Mo [Im-3m], substitutional Si-Cl pair (both on Mo sites), supercell, N_sites = 108 by r2SCAN (remark: this method missed its lab check on indium's pairs in Cu and Ag; may not be converged with the k-mesh) -> binding energy E_b in the most energetically favorable arrangement identified (positive values indicate attraction) 0.052 eV
Ru [P63/mmc], C-Cl pair, with C interstitial and Cl substituting off-center for Ru,, pair at 4.78 Å in a cell of 96 lattice sites, no bridging host atoms, 6 Ru in the first shell of C, 3 in that of Cl by r2SCAN (remark: not checked against measurements; may include binding to the vacancy beside Cl; the interaction reaches far, so further shells and periodic images may matter) -> binding energy of the complex (positive if association is favoured) 0.109 eV
Cu [Fm-3m], Mn-O pair (Mn on Cu's site and interstitial O), 108-site supercell, 4.07 Å apart, sharing 1 host neighbour, O beside 6 Cu by r2SCAN (remark: not checked against measurements) -> binding energy of the complex (positive if association is favoured) 0.021 eV